{"compound": "monocalcium aluminate-II", "method": "HSEsol", "net spin moment [Bohr magnetons per atom]": 0.00}
{"compound": "L12-ordered Au₃Ag", "method": "r²SCAN", "net spin moment [Bohr magnetons per atom]": 0.00}
{"compound": "monoclinic SnHgCu₂Se₂S₂", "space_group": "C2, no. 5", "method": "HSE", "net spin moment [Bohr magnetons per atom]": 0.00}
{"compound": "tetragonal Sn₂Pb₆Ba", "space_group": "P4/mmm, no. 123", "method": "r²SCAN", "net spin moment [Bohr magnetons per atom]": 0.00}
{"compound": "rhombohedral Al₆Ca₁₀Ge₉", "space_group": "R3̄m, no. 166", "method": "r²SCAN", "net spin moment [Bohr magnetons per atom]": 0.00}
{"compound": "cubic InPt₄La", "space_group": "F4̄3m, no. 216", "method": "r²SCAN", "net spin moment [Bohr magnetons per atom]": 0.00}
{"compound": "cubic Co₇Sc₄Ge₆", "space_group": "Im3̄m, no. 229", "method": "r²SCAN", "net spin moment [Bohr magnetons per atom]": 0.00}
{"compound": "orthorhombic ScBO₂Se", "space_group": "Cmc2₁, no. 36", "method": "r2SCAN+rVV10", "net spin moment [Bohr magnetons per atom]": 0.00}
{"compound": "orthorhombic Bi₃Sc₄Se", "space_group": "Cmmm, no. 65", "method": "r2SCAN+rVV10", "net spin moment [Bohr magnetons per atom]": 0.00}
{"compound": "hexagonal HgKAs", "space_group": "P6₃/mmc, no. 194", "method": "r2SCAN+rVV10", "net spin moment [Bohr magnetons per atom]": 0.00}
{"compound": "orthorhombic Zn₂SrO₃", "space_group": "Cmc2₁, no. 36", "method": "r2SCANh", "net spin moment [Bohr magnetons per atom]": 0.00}
{"compound": "trigonal Nd₃N₂", "space_group": "P3̄m1, no. 164", "method": "r²SCAN", "remark": "4f moments left out", "net spin moment [Bohr magnetons per atom]": 0.09}
{"compound": "orthorhombic Al₉Pd₄Y₁₁", "space_group": "Cmmm, no. 65", "method": "r²SCAN", "net spin moment [Bohr magnetons per atom]": 0.00}
{"compound": "orthorhombic SnAu₂Ag₃", "space_group": "Fddd, no. 70", "method": "GGA-PBEsol", "net spin moment [Bohr magnetons per atom]": 0.00}
{"compound": "tetragonal TiMnMgO₄", "space_group": "P4₃22, no. 95", "method": "r2SCAN+U", "net spin moment [Bohr magnetons per atom]": 0.00}
{"compound": "stishovite (silicon dioxide)", "space_group": "P4₂/mnm, no. 136", "method": "r²SCAN", "net spin moment [Bohr magnetons per atom]": 0.00}